the gas-phase ion-pair formation e⁻ + InMe2I → InMeI⁺ + CH3⁻ + e⁻ was studied in B2GP-PLYP-D3(BJ)//ωB97X-D3(BJ) (remark: not checked against measurements), where its thermodynamic threshold (T = 0 K) equals 9.20 eV.